transition-state theory on optB88-vdW//r²SCAN+rVV10 gives the reaction HfCp(NMe2)3 → Hf(C5H5)(NMe2)2* + NMe2* (HfCp(NMe2)3 = (cyclopentadienyl)tris(dimethylamido)hafnium) at a full inhibitor layer of trimethylamine (bound by NMe3 → C3H8N* + ½ H2; 3.2 per nm²) on bare Ru(0001) (1.57 nm² cell, gas at 10 Pa) (remark: not checked against measurements; from a constrained structure, not a true saddle; the inhibitors move aside, over an unknown barrier; with estimated vibrations) a log10 of the rate constant of the reaction from the adsorbed state in s⁻¹ (250 °C) of -15.8.
PBEsol ΔSCF on r²SCAN geometries predicts that the C-Al pair (C_O–Al_Zr) in HfZrO4 (HZO) (Pc, no. 7) (polar orthorhombic phase, Hf and Zr in alternate (001) planes, charge +3, on the O site with 2 Zr at 2.04 to 2.16 Å and 1 Hf at 2.13 Å, atom: C with 2 O at 1.29 to 1.31 Å and 1 Al at 1.96 Å, part of the defect) (remark: such values missed their lab check; less sure, as charge may have moved towards the hole) has a core-level C 1s binding-energy shift (relative to C on O's site at charge -2) of 7.91 eV.
RPBE predicts that boron at the coincidence-lattice interface of ruthenium (0001) with the nitrogen-terminated (111) face of TiN (interfacial solute density of one atom per 1.01 nm², 16:13 surface cells in coincidence at 13.9°, TiN side strained by 0.3% and 0.3%) (remark: the same calculation in r2SCAN missed its lab check; an idealized interface, with no sites tried inside the TiN) has a Rice-Wang change in the work of separation per solute atom (negative if embrittling) (solute on the TiN fracture surface) of -1.78 eV.
ωB97M-V//r²SCAN+rVV10 with a CCSD(T) cluster correction gives the etch step (*O)2Si(OH)2 + HF(g) + NH3(g) → (*O)SiF(OH)2 + *OH + NH3(g) (HF breaking the Si-O back bond, with NH3 as the proton's relay) on α-quartz SiO2(0001) with a geminal silanol density of 9.7 × 10^14 OH/cm² (simulation cell with a 1.44 nm² cross-section parallel to the surface) (remark: not checked against measurements) a co-adsorption energy of both molecules before reaction (negative if bound) of -1.00 eV, a reaction energy (from the separated reactants to the separated products) of 0.54 eV and a reaction energy (from the separated reactants to the adsorbed products, before desorption) of -0.03 eV.
RPBE//rev-vdW-DF2 gives the reaction Ti(C6H6)2(g) + Si2Cl6(g) + 3 H2(g) → TiSi2(s) + 2 C6H6(g) + 6 HCl(g) (remark: this method missed its lab check, putting depositions too far uphill) an electronic reaction energy of 2.00 eV, a reaction free energy with each gas at 1 bar (200 °C) of -0.09 eV, a reaction free energy with each gas at 1 bar (300 °C) of -0.53 eV and a reaction free energy with each gas at 1 bar (400 °C) of -0.95 eV.
rev-vdW-DF2 predicts that the reaction SiC* → C* + Si* on Si-terminated tetragonal WSi2(112) (remark: this method missed its lab check; the surface itself rearranges) has an activation barrier from the adsorbed reactant of 1.07 eV.
scalar-relativistic PBE0 gives the isolated neutral Zn–Sn diatomic system (head-on impact, CM-frame energies, lowest electronic state obtained) (remark: not checked against measurements) a distance of closest approach (at 1000 eV) of 0.631 Å and a distance of closest approach (at 3000 eV) of 0.4552 Å.
rev-vdW-DF2 gives the (111) surface of Mo3Si (trimolybdenum silicide) (Pm-3n, no. 223) (outer planes as cut: Mo3/Si/Mo3/Si at depths of 0.0/0.7/1.4/2.1 Å) (remark: not checked against measurements) a surface energy (at mid-range chemical potentials) of 3.39 J/m2, a surface energy (Si-poor limit) of 3.35 J/m2 and a surface energy (Si-rich limit) of 3.44 J/m2.
a collision-limit estimate on ωB97M(2)//PBE0-D3(BJ) predicts that the gas-phase reaction TeMe(vinyl) → TeMe + vinyl (remark: not checked against measurements; spin-orbit coupling is treated only roughly) has a log10 of an upper bound on the high-pressure rate constant in s⁻¹ (200 °C) of -10.7, a log10 of an upper bound on the high-pressure rate constant in s⁻¹ (300 °C) of -5.7 and a log10 of an upper bound on the high-pressure rate constant in s⁻¹ (400 °C) of -2.1.
r2SCAN predicts that interstitial Ru in Pb2ZrTiO6 (R3m) (remark: this charge state isn't settled) has a Bader charge of the Ru atom (defect charge +6) of 1.56 e, a Bader charge of the Ru atom (defect charge +5) of 1.58 e, a Bader charge of the Ru atom (defect charge +4) of 1.36 e, a Bader charge of the Ru atom (defect charge +2) of 0.74 e, a Bader charge of the Ru atom (defect charge +1) of 0.58 e and a Bader charge of the Ru atom (defect charge 0) of 0.39 e.
RPBE//rev-vdW-DF2 predicts that an adlayer of acac on Ni-terminated δ-Ni2Si(100) (axes b < a < c) (1.57 nm² cell, acac: acetylacetonate) (remark: not checked against measurements) has a mean formation energy per adsorbate (0.6 per nm², against CH4(g), H2O(g) and H2(g)) of 6.31 eV, a mean formation energy per adsorbate (1.3 per nm², against CH4(g), H2O(g) and H2(g)) of 6.26 eV, a mean formation energy per adsorbate (1.9 per nm², against CH4(g), H2O(g) and H2(g)) of 6.32 eV, a mean formation energy per adsorbate (3.2 per nm², against CH4(g), H2O(g) and H2(g)) of 6.56 eV, a mean formation energy per adsorbate (3.8 per nm², against CH4(g), H2O(g) and H2(g)) of 6.80 eV and a mean formation energy per adsorbate (4.5 per nm², against CH4(g), H2O(g) and H2(g)) of 7.17 eV.
r²SCAN+rVV10 gives the 180° ferroelectric domain wall parallel to (110) in the polar orthorhombic (Pca2_1) phase of Hf0.5Zr0.5O2 (a twin that exchanges a and b, by the operation (b,-a,-c), cations ordered in planes that alternate along c) (remark: not checked against measurements; the cell's two walls differ) a wall energy of 539.8 mJ/m², a barrier for the whole wall to move one step (with oxygen staying in its cation tetrahedron) of 92.3 mJ/m² and a field that removes the barrier for the whole wall to move at 0 K (with oxygen staying in its cation tetrahedron) of 8.3 MV/cm.
LC-ωPBE predicts that the •Ga≡N3 defect near the SiO2/GaN(1-100) interface (0.7 Å into the GaN from interface 1, total charge 0, reaction: Ga• + H2 → Ga-H + H) (remark: one path at one site in one model; the end was held apart, and is no minimum; not checked against measurements) has an energy of the final state relative to the neutral dangling bond alone and H2 in the gas of 1.27 eV.
rev-vdW-DF2 predicts that the adsorbed-state dissociation Ni(CH3C(O)CC(CH3)O)* → Ni* + CH3C(O)CC(CH3)O* on NiAl(110) terminated by both Al and Ni (remark: this method puts whole depositions too far uphill) has a reaction energy (each species adsorbed separately) of 0.24 eV.
r²SCAN+rVV10 predicts that cluster of 4 Ni atoms on Al(111) (remark: this method missed its lab check; reactions weren't searched for, so a lower one may exist) has an energy of a form that breaks surface bonds, relative to the lowest intact form of -2.75 eV.
transition-state theory on HSE06-D3(BJ)//r²SCAN+rVV10 gives tricarbonyl(trimethylenemethane)ruthenium adsorbed on a full inhibitor layer of trimethoxy(propyl)silane (bound by Si(nPr)(OMe)3 + H* → SiC5H13O2* + CH4O; 2.0 per nm²) on amorphous WO3 slab with a surface OH density of 4.1 per nm², modeling the native oxide on tungsten (cell footprint 1.46 nm², gas pressure set to 10 Pa) (remark: not checked against measurements; one patch of a glass that a learned potential made; with estimated vibrations) a log10 of the equilibrium fractional coverage by the intact molecule, ignoring reactions (250 °C) of -8.9.